First-principles data

ωB97M-V//ωB97X-D3(BJ) predicts that the reactant complex of the gas-phase ligand exchange Al(CH3)2Cl + BH3 → AlH(CH3)2 + BH2Cl (singlet) (remark: not checked against measurements) has a H_rel (298 K, separated reactants as zero) of -118.8 kJ/mol.
ωB97M-V//ωB97X-D3(BJ) gives an intermediate of the gas-phase ligand exchange Pt(CH2CHCH2)2 + SiH2Cl2 → Pt(CH2CHCH2)Cl + SiH2ClCH2CHCH2 (singlet, whose only reacting bonds are the old Pt-C and the new Pt-Cl) (remark: not checked against measurements) a H_rel (298 K, separated reactants as zero) of 33.9 kJ/mol.
r2SCAN-D4//ωB97X-D3(BJ) predicts that an intermediate of the gas-phase ligand exchange TaCl5 + AlH(CH3)2 → TaHCl4 + Al(CH3)2Cl (singlet, with both the old and the new bonds) (remark: not checked against measurements) has a H_rel (298 K, separated reactants as zero) of -134.5 kJ/mol.
r2SCAN-D4//ωB97X-D3(BJ) predicts that the product complex of the vapor-phase ligand redistribution TiI4 + Zn(C2H5)2 → Ti(C2H5)I3 + Zn(C2H5)I (singlet) (remark: not checked against measurements) has a H_rel (298 K, separated reactants as zero) of -52.8 kJ/mol.
PBE0-D3(BJ)//ωB97X-D3(BJ) gives the product complex for the gas-phase abstraction reaction MoOF4 + SiH3 → MoOF3 + SiH3F (doublet) (remark: not checked against measurements) a H_rel (298 K, separated reactants as zero) of -237.0 kJ/mol.
PW6B95-D3(BJ)//ωB97X-D3(BJ) gives the product adduct of the vapor-phase abstraction step MoOCl3 + H → MoOCl2 + HCl (triplet) (remark: not checked against measurements) a H_rel (298 K, separated reactants as zero) of -121.2 kJ/mol.
PW6B95-D3(BJ)//ωB97X-D3(BJ) gives the reactant complex of the gas-phase protolysis ZnCl2 + N2H4 → Zn(NH2NH)Cl + HCl (singlet) (remark: not checked against measurements) a H_rel (298 K, separated reactants as zero) of -93.5 kJ/mol.
PW6B95-D3(BJ)//ωB97X-D3(BJ) gives the reactant complex (RC) for the ligand-exchange reaction SiCl(CH3)3 + AlH3 → SiH(CH3)3 + AlH2Cl in the gas phase (singlet) (remark: not checked against measurements) a H_rel (298 K, separated reactants as zero) of -49.1 kJ/mol.
r2SCAN-D4//ωB97X-D3(BJ) predicts that an intermediate of the gas-phase ligand exchange Co(tmeda)Cl2 + AlH3 → CoH(tmeda)Cl + AlH2Cl (quartet, with both the old and the new bonds; tmeda: tetramethylethylenediamine) (remark: not checked against measurements) has a H_rel (298 K, separated reactants as zero) of -126.9 kJ/mol.
PW6B95-D3(BJ)//ωB97X-D3(BJ) gives the product complex of the gas-phase ligand exchange TiCl4 + Al(C2H5)3 → Ti(C2H5)Cl3 + Al(C2H5)2Cl (singlet) (remark: not checked against measurements) a H_rel (298 K, separated reactants as zero) of -105.6 kJ/mol.
r2SCAN-D4//ωB97X-D3(BJ) gives the product complex of the vapor-phase ligand redistribution IrF6 + AlH3 → IrHF5 + AlH2F (quartet) (remark: not checked against measurements; a structure keeps a stray imaginary mode; strong spin-orbit coupling is left out) a H_rel (298 K, separated reactants as zero) of -435.8 kJ/mol.
ωB97M-V//ωB97X-D3(BJ) gives the reactant complex of the gas-phase reaction MoOCl4 + cyclo[OSiH2OSiH2OSiH2] → MoO(OSiH2OSiH2OSiH2Cl)Cl3 (singlet; second reactant: a molecular model of a siloxane ring of three Si; surface modeled: silica) (remark: not checked against measurements) a H_rel (298 K, separated reactants as zero) of -40.5 kJ/mol.